Within PBEsol, hexagonal CuSn (P6/mmm) is found to have a formation energy per atom of 0.04 eV atom⁻¹.
Within PBEsol, Ti2MoAl (Fm-3m) is found to have a formation energy per atom of -0.32 eV atom⁻¹.
LaZr2Ir2 (I4/mmm) was studied in PBEsol, where its formation energy per atom equals -0.72 eV atom⁻¹.
Within PBEsol, tetragonal Cs₂MoOI₅ (I4mm) (remark: not the ground state) is found to have a formation energy per atom of -1.24 eV atom⁻¹.
monoclinic ScAl₂In₃Se₆ (Cm) was studied in MACE-MPA-0 (machine-learned potential), where its formation energy per atom equals -0.79 eV atom⁻¹.
AgInS2 (Pmn21) was studied in HSE06, where its formation energy per atom equals -0.48 eV atom⁻¹.
Within AM05, trigonal PdNi₂InSb (P3m1) is found to have a formation energy per atom of -0.29 eV atom⁻¹.
AuCu (I41/amd) was studied in PBEsol, where its formation energy per atom equals -0.03 eV atom⁻¹. In the lab, AuCu (phase not stated) shows a formation enthalpy of -4.46 kcal/mol (298.15 K).
Within LDA, monoclinic Cu₃In₂GaTe₆ (Cm) (remark: doubtful: it includes the strain energy of another functional's geometry) is found to have a formation energy per atom of -0.17 eV atom⁻¹.
Within SCAN, tetragonal MgPd₂Ga (P4/mmm) is found to have a formation energy per atom of -0.75 eV atom⁻¹.
CuAu2AgIn (P3m1) was studied in HSE06, where its formation energy per atom equals -0.04 eV atom⁻¹.
Within PBEsol, LaNiGe2Sn (I4mm) is found to have a formation energy per atom of -0.61 eV atom⁻¹.
rhombohedral Pt₄SiP (R3̄m) was studied in HSE06, where its formation energy per atom equals -0.58 eV atom⁻¹.
Within r²SCAN+SOC, monoclinic BaSbAs (P2₁/m) is found to have a formation energy per atom of -0.95 eV atom⁻¹.
Within vdW-DF2, monoclinic Ti₄SiO (P2/m) is found to have a formation energy per atom of -0.92 eV atom⁻¹.
Within LDA, ilmenite-type CaPbO3 (R-3) (remark: doubtful: it includes the strain energy of another functional's geometry) is found to have a formation energy per atom of -2.19 eV atom⁻¹.